When near-interface V_O for SiO2 on the polar c-plane faces of 4H-SiC (3.4 Å into a-SiO2 from interface 1, SiO2/4H-SiC(0001) (Si face), 2 Si neighbors) is calculated with HSE (remark: one site in one model), the total spin magnetisation in charge state +2 is 0.00 μB and the minimum Si–Si distance across the vacancy (q = +2) is 5.48 angstrom.
When an O vacancy with added H near the interface of SiO2 on Si(001) (model 2) (d_int = 0.8 Å (in Si, from interface #1)) is calculated with HSE (remark: one site in one model), the total spin magnetisation in charge state +1 is 0.00 μB, the nearest-neighbour distance of the H atom (H–Si), q = +1 is 1.654 angstrom and the partial charge of the hydrogen atom from intrinsic atomic orbitals, charge state +1 is -0.17 e.
We ran HSE on Sn replacing Ga, with added H, close to the interface of the a-SiO2/a-InGaZnO4 heterostructure, model no. 2 (3.9 Å deep in a-InGaZnO4, measured from interface 1) (remark: one site in one model) and found that its total spin magnetisation in charge state +2 is 0.00 μB.
When interstitial H near the interface of amorphous HfO2 on amorphous In3GaZn2O8 (2.9 Å into the amorphous HfO2 from interface 2, bonded to 1 O at charge +1, bonded to 2 Hf + 1 Zn at charge -1) is calculated with HSE (remark: one site in one model; its depth differs with its charge), the total spin magnetisation in charge state -1 is 0.00 μB, the nearest-neighbour distance of the H atom (H–Zn), q = -1 is 1.84 angstrom and the partial charge of the hydrogen atom from intrinsic atomic orbitals, charge state -1 is -0.36 e.